First-principles data

Sr2Ga3 (Cmcm) by SOGGA -> electronic density of states near the Fermi level (within about 0.2 eV) 0.549 states/eV per atom
Mg3Y3PtCuZn (P3), neutral Mg vacancy, 27-atom cell, from the pure elements by r²SCAN -> E_f 1.65 eV
Cd5Zn3Se6Te2 (R3m) by r²SCAN -> calculated width of the largest electronic gap close to E_F 0.221 eV, calculated E_gap (HOMO-LUMO) 0.221 eV
YScInN3 (Pmmn), In-site Ge (Ge(In)), 1 in 8 by MACE-MPA-0 (machine-learned potential) -> ΔE_sub 0.81 eV
LaY2RhPd2Sn3 (Amm2) by PET-OMat-S (machine-learned potential) (remark: without LO-TO splitting) -> top zone-centre optical mode 187 1/cm
Zr6AgZn (Pm-3) by BEEF-vdW -> electronic density of states near the Fermi level (within about 0.4 eV) 1.122 states/eV per atom
BiIn2Sb3Te9 (Cm), freestanding sheet, 1 layer by HSE06+D3 -> cleavage energy 0.25 J/m²
Bi2Pd (Pa-3), neutral vacancy on the Bi sublattice (V(Bi)), 24-atom cell by HSE -> electronic density of states near the Fermi level (within about 0.4 eV) 0.432 states/eV per atom
Fe2Ga3 (P-3m1), (0001) slab, 9.8 Å film by HSE -> calculated bandgap energy 0.00 eV
Na2TiO3 (C2/c), (0 0 1) slab, 10.0 Å film by LDA -> ionization potential 5.36 eV
Ba3Pt4Sn4 (I-42m), Ba-site La (La(Ba)), 1 in 9 by GGA-PBEsol -> electronic density of states near the Fermi level (within about 0.4 eV) 0.614 states/eV per atom
Ag3PTe4 (Pmn21), (1 0 0) slab, 17.3 Å film by LDA (remark: doubtful: it includes the strain energy of another functional's geometry) -> γ_surf 0.32 J/m²
NbPd5Ag2 (I4/mmm), Pd-site Pt (Pt(Pd)) (next to 4 Ag, 2 Nb and 6 Pd), 1 in 20 by r2SCAN+D3(BJ)-ATM -> electronic density of states near the Fermi level (within about 0.4 eV) 0.440 states/eV per atom
Ti5AlSn2 (I4/mcm), (1 0 0) slab, 10.5 Å film by LDA -> electronic density of states near the Fermi level (within about 0.2 eV) 1.455 states/eV per atom
AuCu4Sn (F-43m) by r2SCAN+SOC -> electronic density of states near the Fermi level (within about 0.4 eV) 0.356 states/eV per atom
Ga3As2Sb (R3), neutral vacancy on the Ga sublattice (V(Ga)) (site 4 of 4), 24-atom cell by HSE (remark: doubtful: the moment doesn't fit the electron count, so bands are partly filled on this k-mesh) -> calculated E_gap (HOMO-LUMO) 0.000 eV, total spin moment m_s of the cell 0.786 μB, max. atomic spin moment m_s 0.127 μB
In5GaAs2Sb4 (Pm) by BEEF-vdW -> electronic density of states near the Fermi level (within about 0.4 eV) 0.495 states/eV per atom
Sn3PO4F3 (P1), N substituting for O (1-fold site), 1 in 12 by GGA-PBEsol -> ΔE_sub 4.24 eV
Nb12Ga6B5C (P-31m) by BEEF-vdW -> average volume per atom 15.2 Å^3/atom
SrPt4Ga2 (P42/mnm), (001) surface, 4.0 Å film by GGA-PBEsol -> work function 4.03 eV
stibnite Sb2S3 (Pnma), Ir substituting for Sb (3-fold site), 1 in 24 by HSE06+D3(BJ) -> calculated width of the largest electronic gap close to E_F 1.669 eV, calculated E_gap (HOMO-LUMO) 1.669 eV [experimental value: undoped Sb2S3 (orthorhombic, Pnma): band gap = 1.7 eV (300 K)]
Ag8Ga (I4/mmm), (100) surface, 8.5 Å film by GGA-PBEsol -> γ_surf 1.17 J/m²
Ba2In2O5 (C2/m), (0 0 1) slab, 5.9 Å film by r2SCAN+D3(BJ)-ATM -> γ_surf 1.30 J/m²
Ca3SeC3 (P-6m2) by sX-LDA -> calculated direct gap E_g,dir 2.183 eV